Computed values

Q: What does r2SCAN give for Ni impurity at the fcc Rh Σ9 (221)[1-10] symmetric tilt GB (substituted for Rh, areal solute concentration 2.31 atoms/nm²) (remark: the functionals differ on the solute's moment)?
A: The magnetic moment of the Ni solute is 0.84 μB.